YSc4Pd5 (P4/mmm), Pt substituting for Pd (site 2 of 3), 1 in 20 by GGA-PBEsol -> mean density of states in a window of roughly ±0.4 eV centred on EF 0.682 states/eV per atom
Ca2Zn7In (#115) by LDA+SOC -> mean density of states in a window of roughly ±0.4 eV centred on EF 0.452 states/eV per atom
HfSTe (#156) by TM (remark: doubtful: it includes the strain energy of another functional's geometry) -> formation enthalpy -1.25 eV atom⁻¹
Nb2VSe4 (#12), (010) facet, t_film = 6.9 Å by HSE (remark: not the ground state) -> magnetization M 0.43 μB/atom
TiSi2 (titanium disilicide) (#153), point defect Mn_Ti, 1 out of 9 by DFT-LDA (remark: doubtful: it includes the strain energy of another functional's geometry) -> ΔE_sub 0.69 eV
Pt2Pd3Cu (#123), (110) facet, t_film = 7.8 Å by r²SCAN -> average nearest-neighbour interatomic distance 2.634 Å, extent of the slab's atomic coordinates along the surface normal 5.915 Å, min. internuclear distance 2.536 Å
TaWMoSi6 (I4mm), (110) surface, 6.8 Å film by r2SCAN+SOC -> workfunction 4.19 eV
La4AlSn3 (#25), point defect Cd_Al, 1 out of 4 by HSE (remark: doubtful: it includes the strain energy of another functional's geometry) -> ΔE_sub 0.37 eV
NpB2C (R-3m), P substituting for B, 1 in 12 by GGA-PBEsol -> mean density of states in a window of roughly ±0.4 eV centred on EF 1.301 states/eV per atom, spin polarization near the Fermi level 68.74 %, total magnetic moment per cell 19.27 μB, maximum atom-resolved spin moment 2.908 μB
NbV2 (P63/mmc), Mo substituting for V (6-fold site), 12.5% Mo by WC -> mean density of states in a window of roughly ±0.4 eV centred on EF 0.894 states/eV per atom
Pd2Sn (#62) by r²SCAN -> volume 16.9 Å³/atom
YInI6, neutral Y vacancy in a sheet, 32-atom cell, from the pure elements by r2SCAN+D3(BJ) (remark: doubtful: it includes the strain energy of another functional's geometry) -> ΔEf 8.73 eV
Ti5GeSi2 (#69), point defect As_Si, 1 out of 8 by r²SCAN -> mean density of states in a window of roughly ±0.4 eV centred on EF 0.956 states/eV per atom
ordered Ba0.25Sr0.75O (#221), point defect P_O (next to 6 Sr), 1 out of 16 by r²SCAN -> total magnetic moment per cell 1 μB
Ni5InTe (#123), point defect Se_Te, 1 out of 4 by OFR2 (remark: doubtful: it includes the strain energy of another functional's geometry) -> ΔE_sub -0.09 eV
K2MgZrSeS3 (#6) by PBEsol0 (remark: doubtful: it includes the strain energy of another functional's geometry) -> mixing enthalpy with respect to P2/m K2MgZrS4 and P2/m K2MgZrSe4 0.992 meV per atom